DFT results

With LDA, we obtain for Sn4Ge4SeSTe6 in Pm a mixing enthalpy with respect to R3m Sn2Ge2STe3 and R3m Sn2Ge2SeTe3 of 0.825 meV atom⁻¹.

With PET-OMat-S (machine-learned potential), we obtain for a Cu(Ga) center in CaRh3GaGe in P-6m2 (1 out of 6) an energy of substitution of 1.66 eV.

With r2SCAN, we obtain for arsenopyrite-type RhSb2 a ΔEf of -0.50 eV/atom.

Calculations on an ultrathin sheet of Co2Te2ClBr in Pmm2 (1-layer slab) with PBEsol+SOC yield a net magnetic moment μ of 0.00 Bohr magnetons per atom.

With HSE06, we obtain for the BaZnTiSe4(100) surface in P4/nbm (16.3 Å thick film) a theoretical direct band gap of 2.819 eV.

Calculations on a neutral V(Si) center in SrAuSi in P6_3/mmc (24 atoms per supercell) with r2SCAN yield an average outward relaxation of the first-neighbor shell around the defect of 0.157 Å and a maximum host-atom displacement of 0.157 Å.

With HSE06, we obtain for the (110) surface of AcSCl in F-43m (7.4 Å film) a surface formation energy of 0.49 J/m².

Calculations on a neutral In vacancy (14-fold site) in CaPd6In6 in C2/m (26-atom cell) with PBEsol yield a N(E) within ~0.4 eV of EF of 0.459 states/eV per atom.

With HISS, we obtain for Ag3Te in P63/mmc a theoretical energy gap of 0.00 eV.

Calculations on a neutral V(Cd) center (site 4 of 6) in Cd6HgTe7 in P1 (28-atom cell, chemical potentials of the pure elements) with PBEsol yield an energy of formation of 2.41 eV.

With PBEsol, we obtain for As substituting for Se (3-fold site) in GaSeS in P1 (12.5% As) an average distance from the dopant site to its 3 nearest neighbors of 2.421 Å and a relative change in volume per atom of 2.611 %.

With PET-OMat-S (machine-learned potential), we obtain for HfZrFe2Cu in Cc a ΔEf of -0.13 eV/atom.